Computed values

r2SCAN with spin–orbit coupling gives Zn2Pd3O8 (C2/m) a magnitude of the valence-band spin splitting of 0.00 meV, a valence-band spin-splitting constant of 0.00 eV Å, a SOC-induced conduction-band spin splitting of 0.00 meV and a coefficient α of the linear-in-k spin splitting in the conduction band of 0.00 eV Å.
r²SCAN gives PtY₈Se₄S₃ (R-3m) a reflectivity (450 nm) of 26 %, a reflectivity (550 nm) of 32 %, a reflectivity (633 nm) of 40 % and a reflectivity (650 nm) of 43 %.
r2SCAN+U+rVV10 gives Mo₃I₈ (P2₁/c) a mean atomic volume of 35.5 A^3/atom.
r²SCAN gives half-Heusler SnPtMn a G-modulus of 30.6 GPa, an E of 84.3 GPa, a Poisson ratio (ν) of 0.38, a mass density of 10.2 g/cc, a B of 115 GPa and an elastic anisotropy (universal index) of 0.07.
r2SCAN+rVV10 predicts that C₁₄H₁₄CuIN₂O₂ (Pc) has a magnitude of the I quadrupole coupling constant of 296 MHz and a frequency of the uppermost I NQR line of 82.8 MHz.
r²SCAN predicts that KZn₂BO₃Cl₂ (R32) has a principal EFG component Vzz at the O site of -6.28 ×10²¹ V/m², a quadrupole asymmetry parameter for oxygen of 0.87, a magnitude of the O quadrupole coupling constant of 3.89 MHz, a frequency of the uppermost O NQR line of 1.05 MHz, a principal EFG component Vzz at the Cl site of 9.41 ×10²¹ V/m² and a quadrupole asymmetry parameter for chlorine of 0.00.
r²SCAN predicts that LiPdGa2 (Fm-3m) has an ε1 at 633 nm of -2.2 and an ε″(633 nm) of 15.
r²SCAN predicts that Ga₂Sr₂BaSi₂ (Immm) has a bulk elastic modulus of 46 GPa.
HSE06 predicts that MoBaTl₂Br₈ (P2/m) has a calculated band gap in one spin channel of 2.57 eV.
r²SCAN predicts that thorium tetraboride (P4/mbm) has a mean Bader charge on thorium atoms of 1.89 e and a mean Bader charge on boron atoms of -0.47 e.
r2SCAN+rVV10 shifted to the HSE06 gap predicts that RbHCl (P2₁/c) has a threshold energy for direct absorption of 1 per micrometer of 6.65 eV, a calculated blueshift of the absorption onset from the bandgap of 0.03 eV, a threshold energy for direct absorption of 10 per micrometer of 6.88 eV, a linear absorption coefficient (direct transitions, 589 nm) of 0.00 per μm and an ideal solar cell efficiency for a 0.5 μm thick absorber with direct absorption only of 0.0 %.
r2SCAN+rVV10 gives K3OCl (Pnma) a bulk-to-shear modulus ratio of 2.47, a longitudinal sound velocity of 4.21 km s⁻¹, a shear sound velocity of 2.16 km s⁻¹, a Debye-averaged speed of sound of 2.42 km s⁻¹, a Debye characteristic temperature of 243 K and a minimum lattice thermal conductivity of 0.54 W/m-K.
r²SCAN gives CaAsF₅ (P2₁/c) a distance to the convex hull of 95 meV/atom, a cohesive energy Ec of 4.36 eV/atom and a mass density of 3.48 g/cc.
r²SCAN predicts that Sr2Cu4ZnSi3 (P-4m2) has an ε″ (interband, 3 eV) of 7.0 and an ε″ (interband, 5 eV) of 7.0.
r2SCAN+rVV10 predicts that Y₂ErRb₃Se₆ (C2/m) has a formation enthalpy of -2.04 eV/atom.
r²SCAN gives Cr₄BiSe₈ (R-3m) a formation enthalpy of -0.66 eV/atom.